Calculated properties

formula & space group & system & method & remark & result \\
\hline
GaIn5Sb6 & #1 & neutral antisite Ga on the Sb sublattice (Ga_Sb) (site 1 of 3), 36 atoms per supercell & DFT-r2SCAN & - & mean outward shift of the defect site's first shell of neighbours -0.188 Å; largest shift of a host atom 0.213 Å \\
ZrAgScS4 & #74 & neutral S vacancy (V_S) (next to 1 Ag, 1 Sc and 2 Zr), 28 atoms per supercell & DFT-r2SCAN & - & mean outward shift of the defect site's first shell of neighbours -0.427 Å; largest shift of a host atom 1.841 Å \\
AlPtMg & #62 & neutral Mg vacancy (V_Mg), 24 atoms per supercell & DFT-r2SCAN & - & mean outward shift of the defect site's first shell of neighbours -0.009 Å; largest shift of a host atom 0.077 Å \\
Zn7CdS6Se2 & #156 & neutral antisite S on the Se sublattice (S_Se) (site 2 of 2), 48 atoms per supercell & DFT-r2SCAN & - & mean outward shift of the defect site's first shell of neighbours -0.088 Å; largest shift of a host atom 0.092 Å \\
Ga2RhSc3 & #123 & neutral antisite Sc on the Ga sublattice (Sc_Ga), 24 atoms per supercell & DFT-r2SCAN & doubtful: the result may have an error that comes from the set-up or the analysis & mean outward shift of the defect site's first shell of neighbours 0.035 Å \\
Ga4PtRu3 & #166 & neutral Ga vacancy (V_Ga) (8-fold site), 32 atoms per supercell & DFT-r2SCAN & - & mean outward shift of the defect site's first shell of neighbours 0.011 Å; largest shift of a host atom 0.074 Å \\
AuRh4La2As3 & #115 & neutral Rh vacancy (V_Rh) (site 2 of 3), 30 atoms per supercell & DFT-r2SCAN & - & mean outward shift of the defect site's first shell of neighbours -0.097 Å; largest shift of a host atom 0.293 Å \\
Mo2NiAl5 & P4/mmm & neutral Ni-on-Al antisite (next to 8 Al and 4 Mo), 32-atom cell & DFT-PBEsol & - & mean outward shift of the defect site's first shell of neighbours -0.013 Å; largest shift of a host atom 0.095 Å \\
Pt2FeTa & #139 & neutral Ta vacancy (V_Ta), 36 atoms per supercell & DFT-r2SCAN & - & mean outward shift of the defect site's first shell of neighbours -0.033 Å; largest shift of a host atom 0.108 Å \\
tavorite LiFeSO4F & P-1 & neutral Fe vacancy (site 1 of 2), 32-atom cell & DFT-r2SCAN & - & mean outward shift of the defect site's first shell of neighbours 0.088 Å; largest shift of a host atom 0.930 Å \\
Ga2In3Ba3 & #194 & neutral Ba vacancy (V_Ba) (18-fold site), 32 atoms per supercell & DFT-r2SCAN & - & mean outward shift of the defect site's first shell of neighbours 0.036 Å; largest shift of a host atom 0.261 Å \\
TiNb3Co7Cu & Cm & neutral Co vacancy (next to 6 Co), 36-atom cell & DFT-r2SCAN & - & mean outward shift of the defect site's first shell of neighbours -0.114 Å; largest shift of a host atom 0.229 Å \\